tetragonal ZrAlSe (space group #129) | HISS | frequency of the lowest Γ-point optical mode (negative values denote imaginary frequencies) 107.2 cm-1